r²SCAN run on Mg3Ga8Se9S6 (No. 1) finished: bulk modulus = 37 GPa
r2SCAN+rVV10 run on In3SbTe2 (Immm) finished: bulk modulus = 53 GPa
r²SCAN run on Tc2Os3C (No. 187) finished: bulk modulus = 399 GPa
GGA-PBEsol run on Nd3Sc2Ge3 (No. 193) finished: bulk modulus = 68 GPa
r²SCAN run on Ta2MoCN2 (Amm2) finished: bulk modulus = 358 GPa
r2SCAN+U run on NbMoO4 (No. 13) finished: bulk modulus = 207 GPa
r2SCAN+U run on BaCu2O4 (No. 65) finished: bulk modulus = 67 GPa
r²SCAN run on MgCd (No. 221) finished: bulk modulus = 50 GPa